Simulation summary

- hexagonal TaP (P-6m2, #187), using the MoP cell parameters: DFT (PBEsol) product of resistivity and electron mean free path in the ab plane 47.24 10⁻¹⁶ Ω m², ρλ along the c-axis 29.54 10⁻¹⁶ Ω m²
- trigonal HfMoC (P3m1, #156): DFT (r2SCAN) product of resistivity and electron mean free path in the ab plane 30.09 10⁻¹⁶ Ω m², ρλ along the c-axis 39.41 10⁻¹⁶ Ω m²
- D022 TiAl3, (001) plane strained biaxially by +1.5%: DFT (PBEsol) product of resistivity and electron mean free path in the ab plane 14.16 10⁻¹⁶ Ω m², ρλ along the c-axis 14.59 10⁻¹⁶ Ω m², total energy per atom referenced to zero strain 5.989 meV per atom, mean in-plane normal stress in the tension-positive convention 3.799 GPa
- AlB2-type YB2, -3.6% (0001) biaxial strain, out-of-plane dimension fixed: DFT (r2SCAN) product of resistivity and electron mean free path in the ab plane 9.610 10⁻¹⁶ Ω m², ρλ along the c-axis 14.48 10⁻¹⁶ Ω m², total energy per atom referenced to zero strain 43.86 meV per atom, mean in-plane normal stress in the tension-positive convention -17.28 GPa